Simulation summary

[r2SCAN+rVV10] trigonal BaMg5Bi4 (space group P-3m1): basal-plane hole effective mass = 0.85 m_0, hole effective mass along c = 0.14 m_0